According to PBEsol, Y2GaAl2N5 in R3m has a hole mass (harmonic mean over directions) of 1.977 m_e.
According to optB88-vdW, Al3P2As in P3m1 has a hole mass (harmonic mean over directions) of 0.324 m_e.